Calculated properties

compound & space group & method & remark & bulk modulus B0 [GPa] & expt. \\
\hline
Hf2N2Se & P63/mmc & DFT-LDA & - & 183 & - \\
GaPOTeSe2 & P1 & DFT (PBEsol) & - & 21 & - \\
W4Mo2C3Si3 & P3m1 & DFT (PBEsol) & - & 294 & - \\
ordered Mg0.5Zn0.5Lu & Fm-3m & HSE06 hybrid DFT & - & 54 & - \\
Rh & R-3m & PET-OMAD-S (machine-learned potential) & - & 287 & Rh (Fm-3m): bulk modulus = 282 GPa (298 K) \\
KHgBiF6 & P-6 & r2SCAN meta-GGA & - & 78 & - \\
BaSr2Mg6N6 & P-31m & DFT (PBEsol) & - & 97 & - \\
CaBiTe3 & C2/m & PET-OMAD-S (machine-learned potential) & doubtful: it relaxed to a cell whose proportions differ from the given one's by over 8% & 25 & - \\
CaRu2Ga3 & P6/mmm & PET-MAD-S 1.6 (machine-learned potential) & - & 116 & - \\
SnGeSi3 & R3m & PET-MAD-S 1.6 (machine-learned potential) & - & 70 & - \\
Ba2AlNbO6 & Fm-3m & r2SCAN meta-GGA & - & 175 & - \\
ScZn2 & Fd-3m & DFT (PBEsol) & - & 93 & - \\
NbTiPd2Cu2Al2 & P-4m2 & DFT (PBEsol) & - & 170 & - \\
MgCu3In2 & P-3m1 & MACE-MPA-0 (machine-learned potential) & - & 75 & - \\
K2RbIrH6 & Fm-3m & DFT (PBEsol) & - & 28 & - \\
Ba2SrHf2O7 & I4/mmm & PET-MAD-S 1.6 (machine-learned potential) & - & 131 & - \\
Na2Fe2OS2 & I4/mmm & DFT (PBEsol) & - & 46 & - \\
In4GaSb5 & Imm2 & PET-OMAD-S (machine-learned potential) & - & 41 & - \\
IrIn2 & C2/m & MACE-MPA-0 (machine-learned potential) & - & 91 & - \\
ZrCu2Ga & Fm-3m & PET-OMat-S (machine-learned potential) & - & 124 & - \\
TlNO3 & R3m & DFT (PBEsol) & - & 18 & TlNO3 (Pnma): bulk modulus = 23.5 GPa \\
Sr6AsN & C2/m & PET-MAD-S 1.6 (machine-learned potential) & - & 20 & - \\
AlZr2Ti & P4/mmm & DFT (PBEsol) & - & 108 & - \\
AgSbSe & C2/m & DFT (PBEsol) & - & 42 & - \\